{"formula": "K2TaNbO6", "sg": "Cm", "xc": "hybrid DFT (HSE06)", "magnetization M [Bohr magnetons per atom]": 0.00}
{"formula": "Sr3TiO5", "sg": "P4/ncc", "xc": "DFT (r2SCAN)", "incompressibility [GPa]": 46}
{"formula": "InGaSe3", "sg": "R3m", "xc": "r2SCAN+rVV10", "incompressibility [GPa]": 37}
{"formula": "SrBi6O4(PO4)4", "sg": "P-1", "xc": "hybrid DFT (HSE06)", "calculated energy band gap [eV]": 4.93}